[DFT (PBEsol)] In2PbP2 (Cmcm) (remark: doubtful): density of electronic states g(E) within roughly 0.2 eV on either side of the Fermi level = 0.302 states/eV per atom
[GFN1-xTB (tight binding)] TaNb3Se6 (Pm): density of electronic states g(E) within roughly 0.2 eV on either side of the Fermi level = 0.835 states/eV per atom
[DFT (PBE)] Zr4PtSi3 (Pm): density of electronic states g(E) within roughly 0.2 eV on either side of the Fermi level = 0.685 states/eV per atom
[DFT (PBEsol)] body-centered cubic tantalum metal, pressure: 4.5 GPa: density of electronic states g(E) within roughly 0.2 eV on either side of the Fermi level = 1.277 states/eV per atom, average electron speed at the Fermi level = 6.272 10⁵ m/s, temperature of fusion (T_fus) = 3262 K [measured: Ta (bcc, Im-3m) at ambient pressure: melting point 3270 K]
[DFT (PBE)] SrPd2As2 (P4/nmm): density of electronic states g(E) within roughly 0.2 eV on either side of the Fermi level = 0.485 states/eV per atom
[DFT (PBEsol)] Zn2Ga2C3 (R3m), on the lattice of Zn2Sn2C3: density of electronic states g(E) within roughly 0.2 eV on either side of the Fermi level = 0.554 states/eV per atom
[DFT (LDA)] CsCl-type cobalt monosilicide, (111)-plane biaxial strain: +2.4%: density of electronic states g(E) within roughly 0.2 eV on either side of the Fermi level = 0.872 states/eV per atom, average electron speed at the Fermi level = 2.493 10⁵ m/s, spin polarisation in the vicinity of the Fermi level = -54.43 %, maximum local spin moment = 0.481 μB, total energy per atom referenced to zero strain = 11.50 meV/atom, avg. in-plane stress (+ = tension) = 7.464 GPa
[WC] Cu2Sb (P4/nmm): density of electronic states g(E) within roughly 0.2 eV on either side of the Fermi level = 0.319 states/eV per atom